r2SCAN run on amorphous InGaZnO4, Ga atom (bonded to 4 O; to 5 O without the defect; 3.92 Å from the defect) at interstitial H (charge +1; as a hydroxyl; nearest metals Zn at 2.2 Å, Zn at 2.4 Å, In at 2.5 Å, Ga at 2.7 Å and Ga at 2.8 Å) (remark: not checked against measurements; a learned potential made the glass; without the cell's charged background, about 0.2 eV higher per unit of positive charge; with the core hole its sign may differ) finished: initial-state gallium 1s core-electron binding energy minus its mean value in the film without defects = 0.48 eV, initial-state contribution to the Ga 1s binding energy shift, referenced to the same atom with no defect present = 0.36 eV
r2SCAN run on amorphous Ga2O3, Ga atom (bonded to 5 O; to 4 O without the defect; 3.61 Å from the defect) at interstitial H (charge -1; as a hydroxyl; nearest metals Ga at 2.4 Å, Ga at 2.4 Å, Ga at 2.8 Å, Ga at 3.0 Å and Ga at 3.3 Å) (remark: not checked against measurements; a learned potential made the glass; metals trap two of the electrons, and in HSE06 such forms are almost never as stable as charge +1; includes a lasting rearrangement of the glass; without the cell's charged background, about 0.2 eV higher per unit of positive charge; with the core hole its sign may differ) finished: initial-state gallium 1s core-electron binding energy minus its mean value in the film without defects = 0.12 eV, initial-state contribution to the Ga 1s binding energy shift, referenced to the same atom with no defect present = -0.12 eV